DFT results

When the etch step (*O)2Si(OH)2 + H2O(g) → (*O)Si(OH)3 + *OH (H2O breaking the Si-O back bond, with a neighbouring group of the surface as the proton's relay; once the site has reacted with 1 H2O) on (101)-oriented α-cristobalite SiO2 with 4.9 single surface silanol groups per square nanometer (1.63 nm² surface cell) is calculated with r2SCAN+rVV10, the lower limit on the imaginary-mode frequency ν_i at the saddle point is 712 cm⁻¹.